{"compound": "transition state of the gas-phase protolysis SiH3N(CH3)2 + (CH3)2NNH2 → SiH2(N(CH3)2)(NHN(CH3)2) + H2", "system": "reaction path with spin multiplicity 1", "method": "ωB97X-D3(BJ)", "H–H bond-forming distance [Å]": 1.11, "Mayer bond order of the nascent H–H bond": 0.44}